{"compound": "monoclinic HfO2", "space_group": "P21/c", "system": "In on Hf's site next to Ti on Hf's site, in its lowest form at each charge", "method": "HSE06", "remark": "the pair may not be bound; not checked against measurements", "ΔV_rel (q = -3, EF = EV) [Å3]": 8.1, "charge-state -3 relaxation volume, Fermi level pinned to the conduction band edge [Å3]": 8.0}